| Crystal | Symmetry | Functional | Bulk modulus K [GPa] |
|---|---|---|---|
| DyLuNi3P3O | No. 129 | r²SCAN | 133 |
| Li-Rh-Al compound Li2Rh3Al5 | No. 87 | GGA-PBEsol | 141 |